MgGeP2 in I-42d, Te substituting for P, 1 in 16 | HSE06 | calculated largest gap near E_F: 1.582 eV | calculated energy gap between occupied and unoccupied states: 0.000 eV; vs experimental value: undoped MgGeP2 (sphalerite, F-43m): band gap = 2.0 eV
HfTi2N4 in #63 | HSE06 | N(E) within ~0.4 eV of E_F: 0.030 states/eV per atom
RhPtGe2 in #31 | rev-vdW-DF2 | N(E) within ~0.2 eV of E_F: 0.187 states/eV per atom
CrPd4 in I4/m, (001) surface, 7.7 Å film | HSE06 (remark: not the ground state) | net magnetic moment μ: 0.7 Bohr magnetons per atom